crystal & system & functional & remark & result \\
\hline
polar o-phase (Pca21) ZrO$_2$ (011) film with 8 layers of metal ions and vacuum on both sides & c-axis polarization, per 38 Å² cell: 1 extra OH⁻ on the positive side, 1 extra H⁺ on the negative side & PBEsol on r²SCAN+rVV10 geometries & not checked against measurements; the bare film is only metastable & ΔE$_{rxn}$ per pair of charges added to the faces (clean-slab reference, H$_2$O consumed, exothermic if negative) -2.476 eV \\
free-standing (001) slab of antipolar orthorhombic (Pbca) HfO$_2$ with 6 cation layers & each surface loses 2 O per 52 Å² cell and gains 2 F per O lost, hkl referred to a 10.0 × 5.2 × 5.0 Å cell & r²SCAN+rVV10 & not checked against measurements; the bare film is only metastable & substitution energy per O replaced with 2 F, relative to the clean slab, with HF as reactant and H$_2$O as by-product (negative if exothermic) -2.748 eV; Δ(E$_{vac}$ − E$_{VBM}$) relative to the bare film (bulk VBM, mean of the two faces) 1.27 eV \\
polar o-phase (Pca21) Hf$_{0.5}$Zr$_{0.5}$O$_2$ (010) film with 6 layers of metal ions and vacuum on both sides & polar axis: c, ordering: alternate Hf/Zr planes, surface substitution: O → 2 F, count on each face: 1 per 27 Å² cell & HSE06 on r²SCAN+rVV10 geometries & not checked against measurements; the bare film is only metastable & substitution energy per O replaced with 2 F, relative to the clean slab, with HF as reactant and H$_2$O as by-product (negative if exothermic) -2.466 eV; Δ(E$_{vac}$ − E$_{VBM}$) relative to the bare film (bulk VBM, mean of the two faces) 1.27 eV \\